Simulation summary

4H-silicon carbide, platinum incorporated on the silicon sublattice, 4H polytype, charge -1, spin 3/2, on the hexagonal site of Si, about C3v symmetry, nucleus: C with 3 Si at 1.84 Å and 1 Pt at 2.07 Å, 2.07 Å from the atom with the most spin, mean of 3 alike by r²SCAN on HSE06 geometries (remark: in a test radical the isotropic part was over 25% off the all-electron value) -> A_iso(¹³C) 13.9 MHz, ¹³C anisotropic hyperfine parameter b (A∥ = a + 2b) 6.74 MHz